ReLi3H6 (#225) by SCAN+rVV10 -> DOS within ~0.2 eV of EF 0.306 states/eV per atom, near-EF spin polarization -100 %, maximum atom-resolved spin moment 1.867 μB
Ta6Mo (I4/mmm), -3% biaxial strain in the (110) plane by DFT (PBEsol) -> DOS within ~0.2 eV of EF 1.128 states/eV per atom, total energy per atom referenced to zero strain 30.68 meV atom⁻¹, average in-plane stress (σxx + σyy)/2 (tensile > 0) -10.42 GPa
Si2Te5 (#12) by HLE17 -> DOS within ~0.2 eV of EF 0.226 states/eV per atom
Co2NiTa (#123) by DFT-LDA -> DOS within ~0.2 eV of EF 0.903 states/eV per atom, ⟨vF⟩ 2.059 10⁵ m/s, near-EF spin polarization -20.69 %, maximum atom-resolved spin moment 0.251 μB